First-principles data

## HfZr5C (space group Cm)
AM05 results
remark: doubtful: it includes the strain energy of another functional's geometry
mixing energy relative to Hf6C and Zr6C in the P-31m structure: 0.620 meV per atom